GaAs (space group F-43m, cubic), ordered substitutional alloy with Mn occupying 1/8 of the Ga sites, electrically neutral F-43m cell of Ga7MnAs8, shear loading along [11-2] on (111), fully relaxed apart from the imposed shear
functional: r²SCAN
d(Ga–As) of the most stretched bond at shear strain γ = 0%: 2.463 Å
d(Ga–As) of the most stretched bond at shear strain γ = 1.4%: 2.463 Å
d(Ga–As) of the most stretched bond at shear strain γ = 3.5%: 2.464 Å
d(Ga–As) of the most stretched bond at shear strain γ = 7%: 2.467 Å
d(Ga–As) of the most stretched bond at shear strain γ = 10.5%: 2.472 Å
d(Ga–As) of the most stretched bond at shear strain γ = 14%: 2.478 Å

SiH2I2 on Si-terminated IrSi(011) (cell axes b < a < c) pre-covered with 5.1 F/nm², 1.57 nm² surface supercell
functional: rev-vdW-DF2
remark: it may split as it lands
minimum bond length from adsorbed-species iodine to surface iridium: 2.92 Å
internal I-Si bond length of the adsorbate: 2.48 Å
maximum Si-H bond length within the adsorbate: 1.49 Å

Al2Au (space group Fm-3m, cubic), V_Au–Br complex, Br at a site neighboring 8 Al
functional: r²SCAN
remark: rough, from a coarse k-mesh
defect relaxation volume: 13.9 Å³

α-cristobalite SiO2(101) at a hydroxyl coverage of 4.9 nm⁻² (one OH per silanol Si), reaction O-SiH2(NEt2)* + H2O2 → O-SiH2(OOH)* + HNEt2 (co-reactant's ligand exchange; following O-H* + SiH2(NEt2)2 → O-SiH2(NEt2)* + HNEt2; the grafted Si is bonded to one O of the surface), 1.63 nm² surface cell
functional: rev-vdW-DF2//r2SCAN+rVV10
remark: r2SCAN+rVV10 missed its lab check on barriers; other bonds change too
intrinsic activation energy (adsorbed state to transition state): 0.34 eV
transition-state energy relative to the separated reactants: -0.24 eV
backward activation energy from the adsorbed product complex: 0.80 eV
overall ΔE‡ including the desorption step (greatest rise from any state to any that follows it): 0.82 eV

α-AlF3(01-12) with one added AlF3 unit, ligand transfer F* + BBr3 → Br* + BFBr2, which hands Br to the added Al atom (originally bonded to 5 F), 1.92 nm² cell
functional: HSE06-D3(BJ)//r2SCAN+rVV10
remark: not checked against measurements
energy of the lowest-energy bound state located relative to the separated reactants: -1.47 eV
energy change from the most tightly bound state found to the separated products: 1.09 eV

the reaction H2O2* → 2 OH* on Ir(111) precovered with 2.9 PF3 per nm², 1.03 nm² cell
functional: harmonic transition-state theory on rev-vdW-DF2
remark: this method missed its lab check on clean surfaces' barriers
log10 k_fwd (s⁻¹) at 200 °C: 12.5
log10 k_fwd (s⁻¹) at 300 °C: 12.6
log10 k_fwd (s⁻¹) at 400 °C: 12.7
log10 of the reverse rate constant in s⁻¹ at 300 °C, per site at unit coverages: -6.5

monoclinic HfO2, complex formed by a vacant O site and Al at the Hf position, on O bonded to 4 Hf at 2.20 Å on average, magnetization 1 μB per cell at charge 0 and 0 μB per cell at charge -1, not the lowest-energy form at charge 0
functional: r²SCAN
remark: such barriers missed their lab check, and real ones can be far lower
classical electron-capture energy barrier from the crossing of the configuration-coordinate curves, initial charge 0: 0.02 eV
nonradiative electron capture barrier in the Marcus approximation, charge state 0 before capture: 0.02 eV

Nb4N3 (space group I4/mmm, tetragonal), vacancy-mediated Cd diffusion, on the Nb sublattice, in a pair with one Nb vacancy
functional: r²SCAN
remark: this method missed its lab check
extrinsic diffusion activation energy (fixed vacancy concentration): 3.38 eV

TiN (space group Fm-3m, cubic), V_N–P complex, vacancy creation plus P insertion beside 6 Ti, PH3 dissociating to supply P and give off H2, removed N at the pure element's chemical potential
functional: RPBE on rescaled r2SCAN geometries
remark: not checked against measurements
solution energy without ZPE correction: 3.79 eV
energy of solution corrected for zero-point vibrations using r2SCAN frequencies: 3.65 eV

InP (F-43m) with Ca on 3.12% of the In sites (6.1×10²⁰ cm⁻³), periodic array of neutral dopants, at the undoped r2SCAN+rVV10 lattice, no spin-orbit coupling
functional: TASK on r2SCAN geometries
remark: not checked against measurements
impurity scattering potential for holes (rms matrix element times cell volume) at q = 0.53 Å⁻¹ and 0.23 eV from the valence band edge: 51 eV Å³

GaN, complex formed by Ge at the Ga position and Ca at the Ga position, most favourable atomic arrangement for each defect charge
functional: HSEsol
remark: its two charges lie on unlike sites or axes; not checked against measurements
trap level Et − Ev (+1/0): 0.14 eV
pressure derivative of the (+1/0) level position above the valence-band maximum: -2 meV/GPa
pressure coefficient of EC − ε(+1/0): 39 meV/GPa

Ta(CH3)3Cl2* dissociation to Ta(CH3)2Cl2* and CH3* on the Al-terminated Al3Ta(110) surface at a precoverage of 17.9 Ta nm⁻², 1.4 nm² surface supercell
functional: harmonic transition-state theory on r2SCAN+rVV10//rev-vdW-DF2
remark: the same calculation in rev-vdW-DF2 missed its lab check on clean surfaces' barriers; may be too fast, as any rise to the separated fragments isn't counted; DFT didn't follow the whole path; further bonds break past the saddle
common logarithm of the reaction probability per molecule striking the surface from the gas at 300 °C: 0.0

bilayer with SnS2 below and ZrSSe above, AbC BaC stacking, ZrSSe layered Se-Zr-S from the bottom, atomic planes listed from the bottom, A/B/C for anions, layers strained to share one in-plane unit cell
functional: rev-vdW-DF2
remark: not checked against measurements; sensitive to the choice of valence shells
stacking energy with respect to AbC AcB: -10.59 meV per unit cell
distance from the top atomic plane of the lower layer to the bottom atomic plane of the upper layer: 2.966 Å

heterostructure of Al2O3 on 4H-SiC with (0001) substrate orientation, O atom (bonded to 1 C at 1.44 Å and 1 Al at 1.75 Å with an angle of 138°; 2.4 Å from the defect's centre; 0.5 Å into the amorphous Al2O3 from the interface at the C face (000-1) of 4H-SiC) at an O vacancy (charge -1; spin moment 1 μB; 1.8 Å into the amorphous Al2O3 from the interface at the C face (000-1) of 4H-SiC) in a stack
functional: PBEsol ΔSCF on HSE06 geometries
remark: atoms' shifts narrowly missed their lab check; one small model of the interface
initial-state component of the O 1s CLS vs. the same atom in the defect-free cell: -0.16 eV
final-state term of ΔEB(O 1s) relative to the same atom in the defect-free model: -0.13 eV

clean (10-10) surface of AlN, Ta atom (bonded to 5 Cl, and to 2 N of the surface) of intact adsorbed TaCl5, adsorbate coverage of 1.08 per nm²
functional: r2SCAN ΔSCF on r2SCAN+rVV10 geometries
remark: its lab check passed, but had no case like this; partly dissociated, with a bond stretched by over 18%; its calibration, in a metal, may not carry over; at best metastable, as a reacted form is lower; less sure, as electrons probably drifted into a level that the hole pulls down; less sure for a transition metal in a compound
Ta 4f7/2 binding energy (referenced to the vacuum level of the adsorbate-free surface, calibrated to one measured line): 31.39 eV

AlV2C (space group P6_3/mmc, hexagonal), Re hopping between interstitial positions
functional: RPBE on r2SCAN geometries
remark: not checked against measurements
migration energy in the (001) plane: 0.67 eV
upper limit on the migration energy for diffusion in all three dimensions: 4.70 eV
transition-state solution energy of Re, highest saddle, vs. elemental bulk Re: 4.59 eV

Pb/1H-WS2 free-standing monolayer with two adjacent top-face S monovacancies (one Pb atom)
functional: HSE06+rVV10 on r2SCAN+rVV10 geometries
remark: not checked against measurements; assumes that the spin changes freely
permeation barrier through the sheet from the upper side, relative to the adsorption site where the atom lands: 7.04 eV
penetration barrier from below, relative to the landing site: 5.14 eV

amorphous phase of GeS2, reaction Ge-S + HBr → Ge-Br + H-S of one molecule with one Ge-S bond, single typical site: bond length 2.21 Å, Ge under attack with 4 S neighbors, departing S with 2 Ge neighbors and a bond angle of 98°
functional: r2SCAN+rVV10
remark: not checked against measurements; a learned potential made the glass
pre-reactive complex energy relative to the separated reactants (free molecule and empty glass): 0.40 eV

Ti48Al12N40 in the amorphous state, melt-quenched, frozen ions
functional: r2SCAN + Kubo-Greenwood on PBEsol geometries
remark: this method missed its lab check on glasses; a learned potential made the glass
electrical resistivity in the T → 0 limit: 243 μΩ-cm

reaction SiH3CH3* → CH3* + SiH3* on Ni-terminated δ-Ni2Si(100) (axes b < a < c) precovered with 2.9 CH2CHCH2 per nm², 1.05 nm² surface supercell
functional: harmonic transition-state theory on r2SCAN+rVV10//rev-vdW-DF2
remark: the same calculation in rev-vdW-DF2 missed its lab check on clean surfaces' barriers; the barrier may be too high, as the path starts above the reactants' lowest state; the layer rearranges into a higher form than its reference, and a lower one may exist; an earlier saddle may be higher
log10 of the probability of reaction per impinging gas molecule at 300 °C, provided the layer does not block it: -3.9

NbOI2-type phase of monolayer NbOI2, -2% strain on the halogen-bridged axis, other lattice vector held, relaxed from a polar initial guess
functional: LDA
remark: not checked against measurements; it has no polar well
VBM relative to the vacuum level above: -5.432 eV
EC − E_vac,top: -4.762 eV

Ir interstitial in hydrogenated amorphous silicon (a-Si:H, 10 at.% H), q = 0, average of the lowest-energy sites of the cells
functional: PBEsol on r2SCAN geometries
remark: not checked against measurements; a learned potential made the glass; an electronic state is unsure; the glass settled further in some cells
E_sol (ref. bulk Ir): -1.09 eV
solution energy relative to a free Ir atom: -9.46 eV

unsaturated bond on a Si atom bonded to three N atoms, close to the interface of Si3N4 on the polar faces of Al0.25Ga0.75N, 5.1 Å into the amorphous Si3N4 from interface 2, the N face, (000-1), of Al0.25Ga0.75N against Si3N4, total charge 0, reaction: Si-H → bare Si + H on a nearby anion
functional: RPBE
remark: one path at one site in one model; not checked against measurements
barrier for the forward reaction: 1.89 eV
activation energy of the reverse reaction: 0.66 eV
reaction energy ΔEr (EFS − EIS): 1.24 eV

polar orthorhombic (Pca21) HfO2 with Al on 3.12% of the cation sites and P on 3.12% of the cation sites, stress-free, one quasi-random Hf30AlPO64 cell, uniform polarization reversal with the polar and spacer layers swapping roles
functional: r²SCAN
remark: the same calculation in r2SCAN+rVV10 missed its lab check; a more distorted form of the stress-free polar phase is lower; another path to the same state is lower; real films switch at far lower fields
Ec,int from the path's maximum slope, forward direction: 13.8 MV/cm
intrinsic switching field from the maximum slope of the energy path, backward: 19.2 MV/cm